First-principles data

Formula, Space group, System, Functional, out-of-plane strain ε⊥ for the (0001) orientation [%]
IrNi3Si8, R-3m, -2.4% biaxial strain in the (0001) plane, PBE, 2.376
Hf2ZrNb3N6, P3m1, +2% biaxial strain in the (0001) plane, LDA, -1.838
trigonal Se, P3221, (0001)-plane biaxial strain: +1.6%, PBE+D3(BJ), -0.843
hexagonal BaTiO3, P63/mmc, -3% biaxial strain in the (0001) plane, PBE, 1.667
W3MoS2Se6, P3m1, (0001)-plane biaxial strain: +1.6%, PBE+D3(BJ), -0.590
ferroelectric LiTaO3, -, (0001)-plane biaxial strain: +1%, PBE, -0.578
CdZnTe2, P3m1, (0001)-plane biaxial strain: +0.75%, PBE, -0.443
Sc5PtSb3, P63/mcm, (0001)-plane biaxial strain: +1.5%, PBE, -0.936
GaAlSb2, R3m, (0001)-plane biaxial strain: +2%, PBEsol, -1.057
WMoS3Se, P3m1, (0001)-plane biaxial strain: +0.5%, PBE+D3(BJ), -0.169
TaMoS2Se2, P-6m2, (0001)-plane biaxial strain: +2.4%, PBE+D3(BJ), -0.784
TaVN2, P-6m2, -2% biaxial strain in the (0001) plane, r2SCAN, 0.662
Zn3InAlO6, R3m, (0001)-plane biaxial strain: +0.5%, r2SCAN, -0.413
Au3In2, P-3m1, +1% biaxial strain in the (0001) plane, PBE, -0.684
Ti2VTa2C5, R-3m, (0001)-plane biaxial strain: -1.5%, r2SCAN, 0.892
SnSi5Ge6, P3m1, (0001)-plane biaxial strain: +3%, r2SCAN, -0.800
HfMoFe2Sb2, R3m, (0001)-plane biaxial strain: +1.5%, PBEsol, -1.338
InGa4AlP6, R3, -1% biaxial strain in the (0001) plane, PBEsol, 0.457
Ga5PAs4, R3m, (0001)-plane biaxial strain: +0.5%, PBE, -0.208
MgAg, R-3m, -4.5% biaxial strain in the (0001) plane, LDA, 2.977
In2AlGaO6, R3, +1.6% biaxial strain in the (0001) plane, PBEsol, -1.362
Ga6P5As, P3m1, +1% biaxial strain in the (0001) plane, PBE, -0.341
AlVN2H, P-6m2, (0001)-plane biaxial strain: -1%, PBEsol, 0.171
In3GaSe2S2, P3m1, +3% biaxial strain in the (0001) plane, PBE+D3(BJ), -2.085